Li3CdIr4Rh4Al4 in P-43m | DFT-PBEsol | atomic volume: 13.2 A^3/atom
BaMgAg2Nb2O8 in P-3, on the lattice of BaMgAg2As2O8 | B1WC | calculated smallest valence-to-conduction band gap at the same k-point: 4.417 eV